First-principles data

| Compound | System | Method | Remark | Mean F-C ICOHP (added F bonded to 1 C) [eV] | Mean F-C bond order ICOBI (added F bonded to 1 C) |
|---|---|---|---|---|---|
| diamond(111), with one H on each top C atom, after adsorbing 2.3 HF per nm² | 0.88 nm² cell | r²SCAN+rVV10 | a rebuilt layer, which a real surface needn't reach; from a provisional projection | -8.49 | 0.72 |